Simulation summary

PBEsol predicts that CaLaSi2 in No. 38 has a density of states within about 0.2 eV of the Fermi level of 0.636 states/eV per atom, a mean Fermi velocity of 3.026 10⁵ m/s, a shear modulus (Hill average) of 42.62 GPa, a Young's modulus (Hill average) of 105.2 GPa, a Drude plasma energy (mean over directions) of 2.892 eV and a resistivity times mean free path, ρλ (mean over directions) of 20.28 10⁻¹⁶ Ω m².
r²SCAN predicts that Zr3In3Al2 in No. 189 has a density of states within about 0.2 eV of the Fermi level of 0.575 states/eV per atom.